DFT results

Calculations on the tetragonal Al₈Cr₄Y(110) surface [I4/mmm, #139] (outermost layer half a plane of Cr, subsurface 2 Al) with r2SCAN meta-GGA yield a directionally averaged tensile surface stress of 1.3 N/m.